Computed values

Q: What does DFT (r2SCAN) give for La2Ni4PtAs3 in P-4m2?
A: The volume-specific absorption cross-section σ$_{abs}$/V of a small sphere in H₂O (400–700 nm) is 18 μm²/μm³ and the volume-specific absorption cross-section σ$_{abs}$/V of a small sphere in H₂O (700–1350 nm) is 5.8 μm²/μm³.

Q: What does DFT (r2SCAN) give for monoclinic YAu$_{3}$Si$_{2}$ in C2/m, no. 12?
A: The volume-specific absorption cross-section σ$_{abs}$/V of a small sphere in H₂O (400–700 nm) is 17 μm²/μm³ and the volume-specific absorption cross-section σ$_{abs}$/V of a small sphere in H₂O (700–1350 nm) is 5.3 μm²/μm³.

Task: estimate the DFT (r2SCAN) result for Ba2Cu4Zn5 in C2/m.
Answer: volume-specific absorption cross-section σ$_{abs}$/V of a small sphere in H₂O (400–700 nm) 25 μm²/μm³ and volume-specific absorption cross-section σ$_{abs}$/V of a small sphere in H₂O (700–1350 nm) 3.8 μm²/μm³

Task: estimate the DFT (r2SCAN) result for MgRhAuZn in Pmmm.
Answer: volume-specific absorption cross-section σ$_{abs}$/V of a small sphere in H₂O (400–700 nm) 18 μm²/μm³ and volume-specific absorption cross-section σ$_{abs}$/V of a small sphere in H₂O (700–1350 nm) 5.9 μm²/μm³